## rhombohedral ordered Ta$_{0.8}$Nb$_{0.2}$C [R$\bar{3}$m], -3% uniaxial strain along [0001], other dimensions held
PBE results
density of states within about 0.2 eV of the Fermi level: 0.348 states/eV per atom
energy relative to the unstrained cell: 18.22 meV/atom
uniaxial stress, positive in tension: -17.71 GPa